DFT results

| Formula | Space group | System | Method | Remark | Result |
|---|---|---|---|---|---|
| K2FeGeTe4 | No. 121 | +0.5% uniaxial strain along [001] | HSE | - | largest spin moment on one atom 3.587 μB; energy relative to the unstrained cell -0.437 meV/atom; uniaxial stress, positive in tension 0.409 GPa |
| Pb3Zn2S5 | C2/m | - | GGA-PBEsol | without LO-TO splitting | highest zone-center phonon frequency 349 cm-1 |
| PtAlPb | No. 216 | - | GGA-PBEsol | - | bulk modulus 106 GPa |
| YAl2Si2 | No. 12 | - | LDA | - | density of states within about 0.2 eV of the Fermi level 0.579 states/eV per atom; Drude plasma energy (mean over directions) 6.463 eV; resistivity times mean free path, ρλ (mean over directions) 8.680 10⁻¹⁶ Ω m² |
| MoN2F4 | No. 2 | - | optB88-vdW | - | largest spin moment on one atom 1.751 μB |
| CaLa2Zn | No. 123 | - | PET-OMat-S (machine-learned potential) | - | volume 33.8 Å³/atom |
| SnPb4Ge5 | No. 160 | - | PET-MAD-S 1.6 (machine-learned potential) | - | volume 31.6 Å³/atom |
| Pt3Rh | P63/mmc | - | HSE | - | computed band gap 0.00 eV |